Calculated properties

1. Cu2PdO3 in C2/c, no. 15: a test of r2SCAN+U's magnetic order (no splitting calculated) (remark: not an altermagnet) average altermagnetic spin splitting (HSE06) 0.000 eV